According to r2SCAN+rVV10, Na2AgGdBr6 in C2, No. 5 has a heat of formation of -1.63 eV atom⁻¹.